Computed values

adsorbate-free AlN(10-10), ordered monolayer of the phosphonic acid C11H25O4P (R-PO(OH)2 → RPO3H* + H*, R = 11-hydroxyundecyl, H* on a surface anion), 4.32 molecules/nm², 2 per cell by rev-vdW-DF2 (remark: this kind of calculation missed its lab check; protons moved, so the layer isn't quite the equation's product; the molecules pull a cation off the surface, and may etch it) => SAM thickness (uncoated surface's top atom to molecules' top atom, H atoms excluded) 14.3 angstrom
the transition state for diffusion of N into the Co/Si-terminated CoSi(100) surface, the most weakly bound atom of an adsorbed layer of 5.1 N atoms/nm² (4 per cell), with the others left on the surface, between its most stable site up to 2.15 Å deep and that 2.15 to 4.3 Å deep by rev-vdW-DF2 (remark: the saddle leads to a state with another adatom moved) => N vibrational frequency (lower of two transverse modes, frozen lattice) 387 cm-1, higher frequency of the two N modes orthogonal to the reaction coordinate in a rigid host 820 cm-1
In-Ga-Zn oxide (amorphous, 1:4:1 metal atomic ratio), In atom (neighbours O at 2.01, 2.05, 2.07 and 2.08 Å; nearest metal Ga at 3.16 Å; 3.41 Å from the defect) at an O vacancy holding one H (charge 0; as H on metal; the missing O was bonded to 3 Ga; nearest metals Ga at 1.8 Å, Ga at 2.1 Å, Ga at 2.3 Å, Zn at 2.8 Å and Ga at 3.1 Å) by HSE06 on r²SCAN geometries (remark: not checked against measurements; a learned potential made the glass; this method's Ga and In couplings were 30 to 70% too small in two measured radicals; the isotropic part lacks core polarization; this form is never the stable one in HSE06) => isotropic part of the ¹¹⁵In hyperfine tensor 115 MHz, principal value of A(¹¹⁵In) with the smallest magnitude 113 MHz, ¹¹⁵In A-tensor principal value (middle by absolute value) 113 MHz, principal value of A(¹¹⁵In) with the largest magnitude 119 MHz
In-Ga-Zn oxide (amorphous, 2:1:3 metal atomic ratio), Ga atom (bonded to 4 O; to 5 O without the defect; 3.48 Å from the defect) at an O vacancy holding one H (charge -1; as H on metal; the missing O was bonded to 3 In and 1 Zn; nearest metals In at 2.0 Å, In at 2.1 Å, Zn at 2.4 Å, Zn at 3.2 Å and Zn at 3.2 Å) by LAK on r²SCAN geometries (remark: such values missed their lab check; a learned potential made the glass; it may ionize in a larger cell; metals trap two of the electrons, and in HSE06 such forms are almost never as stable as charge +1; includes a lasting rearrangement of the glass) => nuclear quadrupole coupling constant C_Q of ⁷¹Ga 20.2 MHz
amorphous InGaZnO4 with 6.9 OH per nm², band of the scissor of SiH2 bonded to N and O (one mode per cell) at the reacting site before the step O-H* + O-SiH2(NHtBu)* → (O)2SiH2* + tBuNH2 (earlier: SiH2(NHtBu)2 binds at O-H and loses NHtBu as tBuNH2), 1.2 nm² cell by rev-vdW-DF2 (remark: not checked against measurements; one small patch, and a learned potential made the glass) => IR intensity per cell with the field normal to the surface 0.3 km/mol
the reaction Ni(PF3)* → Ni* + PF3* on Ni-terminated δ-Ni2Si(100) (axes b < a < c) precovered with 15.3 Si per nm², 1.05 nm² cell by rev-vdW-DF2 (remark: this method missed its lab check on clean surfaces' barriers; it binds differently on the clean surface; the clean surface's value is doubtful) => transition-state energy relative to that on the clean surface, both referenced to the gas phase 0.41 eV
Os (osmium) (P6$_{3}$/mmc, no. 194), under uniaxial tension along [10-10], all other stress components relaxed by RPBE (remark: the same calculation in r2SCAN missed its lab check; in r2SCAN an instability sets in before the peak) => theoretical tensile strength, taken at the first true-stress peak 47.6 GPa
a free-standing (210) film of 4 cation layers cut from brookite (Pbca) TiO2, indexed on a 9.2 × 5.4 × 5.1 Å cell, with 4 HF taken up on each face per 73 Å² cell by r²SCAN+rVV10 (remark: not checked against measurements) => diagonal component of the surface stress tensor along the 5.12 Å cell edge (tension positive) 0.05 N/m, surface stress τ transverse to the 5.12 Å unit-cell edge (τ > 0 tensile) 0.07 N/m, shear surface stress along the 5.12 Å cell edge (absolute value) 0.00 N/m
near-interface Si dangling bond with two Si and one Ge back-bonds in the HfO$_{2}$/SiO$_{2}$/Si-strained Si$_{0.75}$Ge$_{0.25}$(001) stack, 0.4 Å into the Si0.75Ge0.25 from interface 1, the upper (001) face of Si0.75Ge0.25 against SiO2, total charge 0, reaction: Si• + H2 → Si-H + H by r²SCAN (remark: one path at one site in one model; the same calculation in HSE06 missed its lab check) => reaction energy from isolated reactants to isolated products 1.20 eV
3C-gallium(III) phosphide, tin substituting for phosphorus (Sn$_{\mathrm{P}}$), total magnetic moment 1 μB for q = 0 and 0 μB for q = -1 by r²SCAN (remark: such energies were too low in their lab check) => vertical emission energy for recombination of a conduction band electron with the defect in charge state 0 1.28 eV, vertical defect-to-conduction-band transition energy, initial charge -1 1.61 eV, vertical photoluminescence energy for hole capture at charge -1 0.23 eV, vertical valence-band-to-defect transition energy, initial charge 0 0.57 eV
amorphous Al$_{2}$O$_{3}$ surface at a coverage of 7.2 OH per nm², N atom (in C16H41HfN4; bonded to 2 C and Hf; one of 3 alike) of reacted Hf(NEt2)4 (turned into C16H41HfN4 (with H from the slab, on O)), coverage = 0.45/nm2 by HSE06 ΔSCF on r²SCAN+rVV10 geometries (remark: not checked against measurements; one small patch, and a learned potential made the glass; the surface is metastable, as it has a lower form; other products may be lower) => N 1s core-level shift (CLS) vs. N bonded to 2 C and Hf in gas-phase TDEAH -0.32 eV
H-Ge(100)(2×1) with one Ge-H bond on each dimer atom, recoil ejection of H from the surface, hydrogen at the very top of the slab, attached through 1 H–Ge bond, recoiling perpendicularly outward, 0 K, 1.28 nm² cell by r²SCAN molecular dynamics (remark: this method missed its lab check on differences between elements' cohesive energies; from the kinematics of one elastic head-on hit from behind, so not a sputtering threshold) => lowest helium ion kinetic energy that can impart the threshold recoil 5.01 eV, lowest neon ion kinetic energy that can impart the threshold recoil 17.8 eV, lowest argon ion kinetic energy that can impart the threshold recoil 33.6 eV, lowest krypton ion kinetic energy that can impart the threshold recoil 68.6 eV, lowest xenon ion kinetic energy that can impart the threshold recoil 107 eV, incident e⁻ energy at the onset of ejection by direct momentum transfer 1.48 keV
freestanding Hf$_{0.5}$Zr$_{0.5}$O$_{2}$ membrane with (100) faces and 6 cation layers, derived from the antipolar orthorhombic Pbca polymorph, orientation given in the axes of a 10.0 × 5.2 × 5.1 Å cell, Hf planes alternating with Zr planes, 3 H$_{2}$O per surface, in-plane cell area 27 Å² by r²SCAN+rVV10 (remark: not checked against measurements; some molecules are loosely bound and turn easily; sensitive to the arrangement of H) => vacuum-level difference ΔE$_{vac}$ between the two sides (absolute value) 0.00 eV
hydroxylated w-ZnO(0001) with a bridging OH coverage of 5.6 nm⁻², Sn atom (in C5H14NOSn; bonded to O, C and N, and to 2 O of the surface) of the adsorbed product of the step O-Sn(iPr)(NMe2)2* + H2O → O-Sn(iPr)(NMe2)(OH)* + HNMe2 (earlier: Sn(iPr)(NMe2)3 binds at O-H and loses NMe2 as HNMe2), coverage = 0.92/nm2 by r²SCAN+rVV10 (remark: the slab has an unscreened polarization field; the product may have lower forms) => interatomic distance between bonded Sn and O atoms 2.08 angstrom, interatomic distance between bonded Sn and C atoms 2.16 angstrom, interatomic distance between bonded Sn and N atoms 2.30 angstrom, smallest r(Sn–O) to a substrate atom 1.94 angstrom, Sn-O bond length to surface (max) 2.20 angstrom, vertical position with respect to the top non-H surface atom prior to adsorption 1.3 angstrom
TaC (tantalum monocarbide) (Fm-3m, no. 225), vacancy-mediated migration of sodium, replacing tantalum, with a tantalum-site vacancy as its partner by optB86b-vdW on r²SCAN geometries (remark: not checked against measurements) => solute–vacancy binding energy (positive = attractive) -0.18 eV
the reactant complex of the gas-phase protolysis ScCp2Cl + CH3CH2OH → Sc(CH3CH2O)Cp2 + HCl, singlet by ωB97M-V//ωB97X-D3(BJ) (remark: not checked against measurements) => ΔH_298 with respect to the isolated reactants -84.4 kJ/mol
hydroxylated monoclinic ZrO$_{2}$(001) surface (7.5 bridging OH/nm²), surface O atom (bonded to 2 Zr, and to Hf of the adsorbate; 0.2 Å below the adsorbate-free surface's top heavy atom; O-Zr 2.05 to 2.13 Å, O-adsorbate Hf 2.04 Å; one of 2 alike) beside the adsorbed product of the step O-H* + O-Hf(C5H5)(NMe2)2* → (O)2Hf(C5H5)(NMe2)* + HNMe2 (earlier: HfCp(NMe2)3 binds at O-H and loses NMe2 as HNMe2), coverage = 0.93/nm2 by HSE06 ΔSCF on r²SCAN+rVV10 geometries (remark: its lab check passed, but had no case like this; the product may have lower forms) => O 1s core-level binding energy (CLBE, from the surface's pre-adsorption vacuum level, aligned to one measured peak) 534.83 eV, E$_{B}$(O 1s) − E$_{B}$(substrate O 1s) -0.21 eV
reaction Al(CH3CH(CH2)CH3)2F* → Al(CH3CH(CH2)CH3)F* + CH3CH(CH2)CH3* on Al-terminated D023-ZrAl3(110) by rev-vdW-DF2 => d$_{TS}$(Al-C), breaking bond 2.43 angstrom, absolute value of the transition-state imaginary frequency, frozen slab 74 cm-1, net atomic Bader charges summed over the adsorbate in the transition state -1.14 e, ZPE(TS) − ZPE(reactant state) -0.01 eV
W interstitial in a-Al$_{3}$O$_{3}$N, charge q = 0, average of all cells by HSE06 on r²SCAN geometries (remark: not checked against measurements; a learned potential made the glass; charge or spin leaves the guest in some cells; an electronic state is unsure; a lower path may be missing) => migration energy barrier to a distance of 10 Å, referenced to the lowest site 4.41 eV
gaseous Cu(nacnac)(CNMe), name: (N,N'-dimethyl-2,4-pentanediiminato)(methyl isocyanide)copper by binary-encounter-Bethe (BEB) theory on Hartree-Fock orbitals with an ωB97M-V threshold (remark: not checked against measurements) => maximum total ionisation cross section by electron impact 30.0 Å², electron impact energy at maximum σ$_{ion}$ 84 eV
amorphous Si$_{4}$O$_{5}$N$_{2}$ network, one NH3 molecule, at one cell's bottleneck, in a ring of 7 Si, 3 N and 4 O atoms, centred 1.95 Å from the nearest atom of the undisturbed glass, closest contact H to O 2.32 Å by r²SCAN+rVV10 (remark: not checked against measurements; a learned potential made the glass) => bottleneck energy of the easiest permeation path through the glass, relative to the permeant in vacuum 0.57 eV, E$_{TS}$ − E$_{min}$ for diffusion (TS: highest point of the easiest path through the glass, min: lowest-energy site) 2.58 eV, ZPVE contribution to the permeation energy barrier 0.11 eV
amorphous InZnO_x (In/Zn = 1/3), O atom (bonded to 1 In and 3 Zn; to 2 In and 2 Zn without the defect; 2.03 Å from the defect) at an O vacancy with one H 3.5 Å away (charge -1; as H on metal; the missing O was bonded to 1 In and 3 Zn; the metals nearest to the vacant site are Zn at 1.5 Å, Zn at 2.0 Å, Zn at 2.1 Å, In at 2.1 Å and In at 3.5 Å) by r²SCAN (remark: such values missed their lab check; a learned potential made the glass; it may ionize in a larger cell; metals trap two of the electrons, and in HSE06 such forms are almost never as stable as charge +1) => ¹⁷O quadrupole coupling constant (C_Q) -0.79 MHz, quadrupolar asymmetry 0.86
gaseous In(OH)(Me-amd)2, name: bis(N,N'-dimethylacetamidinato)(hydroxo)indium by G0W0@ωB97X-D3(BJ)//ωB97X-D3(BJ) (remark: not checked against measurements) => IE of occupied level 20, numbered from the top with degenerate levels merged 23.3 eV, IE of occupied level 21, numbered from the top with degenerate levels merged 23.7 eV, IE of occupied level 22, numbered from the top with degenerate levels merged 26.4 eV, IE of occupied level 23, numbered from the top with degenerate levels merged 28.4 eV, IE of occupied level 24, numbered from the top with degenerate levels merged 28.9 eV
amorphous In-Ga oxide (In:Ga = 1:2), O atom (bonded to 2 Ga; 2.62 Å from the defect) at an O vacancy holding two H (charge 0; as two H on metals; the missing O was bonded to 3 Ga; nearest metals Ga at 1.9 Å, Ga at 2.3 Å, Ga at 2.4 Å, Ga at 2.9 Å and Ga at 3.0 Å) by r²SCAN (remark: not checked against measurements; a learned potential made the glass; with the core hole its sign may differ) => O 1s BE shift (initial state only) vs. mean O BE of the defect-free film -1.07 eV, ΔE$_{B}$(O 1s, initial state) with respect to the same site in the defect-free cell -0.25 eV
indium aluminum arsenide (InAl$_{3}$As$_{4}$) (P-43m, no. 215), interstitial hydrogen (H$_{\mathrm{i}}$), atomically ordered alloy by HSE => minimum H–As interatomic distance in charge state +1 1.52 angstrom, minimum H–Al interatomic distance in charge state -1 1.84 angstrom
diffusion of the interstitial N along the Σ11 (113)[1-10] symmetric tilt grain boundary in L12 Al3Sc by r²SCAN (remark: not checked against measurements) => migration barrier along [1-10] 1.04 eV, migration barrier along [33-2] 1.64 eV, migration barrier along the easiest direction, referenced to bulk -0.02 eV, migration barrier in the easiest direction minus the bulk's, plus the segregation energy -0.71 eV
SiO$_{2}$/Si(001) interface, O atom (bonded to 2 Si at 1.62 Å with an angle of 128°; 3.6 Å from the defect's centre; 2.8 Å into the amorphous SiO2 from the interface) at a Si dangling bond (backed by three Si, a model of the Pb1 centre) with Al in place of the Si (charge 0; 0.8 Å into the Si from the interface) in a stack by HSE (remark: one small model of the interface) => ground-state IAO charge of O -0.93 e
O$_{3}$ adsorbed on the (211) face of rhodium already covered with 1.7 cyclopentadienyl ligands per square nanometer, A = 1.78 nm² by RPBE//rev-vdW-DF2 (remark: the same calculation in rev-vdW-DF2 missed its lab check on clean surfaces; an adsorbed state may be short-lived; it may split as it lands; the search may have missed a lower arrangement of the layer) => adsorption energy E$_{ads}$ (negative = bound) -2.54 eV
*CH$_{3}$OH → *CH$_{2}$OH + *H on PF$_{3}$*-precovered Mo(110), 3.6 PF$_{3}$* nm⁻², A = 1.12 nm² by rev-vdW-DF2 (remark: this method missed its lab check on clean surfaces' barriers; any barrier to entering the layer is left out) => apparent activation energy relative to the gas-phase reactant -0.43 eV
c-SrTiO$_{3}$:Ta (Pm-3m) with Ta_Ti on 12.5% of Ti sites, 2.1×10²¹ cm⁻³, periodic dopants in the neutral charge state, lattice vectors of the r2SCAN-relaxed undoped host, spin-orbit effects omitted by TASK on r²SCAN geometries (remark: not checked against measurements; forms that distort the whole host were lower) => Ta contribution to the conduction band minimum 8.8 %, CBM exchange splitting ΔE$_{ex}$ (minority − majority) 0.047 eV
the aqueous cleavage of the Al-O bond of AlCl2(H2O)-OAl(OH)2(H2O) (a cluster model of Al2O3) by H2O2 (keeping its O-O bond), 3 further explicit waters, etchant at 1 mol/L, a path on which the metal first binds the new group by LC-ωPBE-D3(BJ)/SMD//B3LYP-D4 (remark: this method missed its lab check; includes the metal's uptake of water; the metal may hold too few waters; forms with a further bridge, which can be much lower, were left out) => ΔG of the reactant complex vs. separated reactants (25 °C) -26.5 kJ/mol, activation free energy ΔG‡ from the isolated reactants to TS1 at 25 °C (H transfer with formation of the Al-O bond) 16.7 kJ/mol, ΔG(INT) relative to isolated reactants (bond unbroken, new metal-bound group other than H₂O, T = 25 °C) -19.2 kJ/mol, free energy of the second transition state (Al–O bond breaking) relative to the isolated reactants at 25 °C 30.7 kJ/mol, ΔG$_{PC}$ relative to isolated reactants (T = 25 °C) 2.9 kJ/mol
isolated Nb atom on a single WSe$_{2}$ layer by GGA-PBEsol (remark: the same calculation in r2SCAN+rVV10 missed its lab check on barriers; a closer site of lower spin may have been missed; the adatom is metastable, as it's lower once it enters or rearranges the surface) => activation energy for adatom hopping along the easiest direction 0.695 eV